Ti3Mo3Si4 (Amm2); r²SCAN (remark: doubtful: it includes the strain energy of another functional's geometry); energy of formation: -0.60 eV per atom
NbO2 (I41/amd); vdW-DF2; energy of formation: -2.81 eV per atom [expt.: NbO2 (deformed rutile, I41/a): formation enthalpy -190.4 kcal/mol, or -2.752 eV/atom (298.15 K, third-law analysis of data at 1673-1823 K, H2 reduction equilibrium)]
InGa3N3Sb (Pmm2); PW91 (remark: doubtful: it includes the strain energy of another functional's geometry); energy of formation: -0.04 eV per atom
YScO3 (R-3c); WC (remark: doubtful: it includes the strain energy of another functional's geometry); energy of formation: -3.55 eV per atom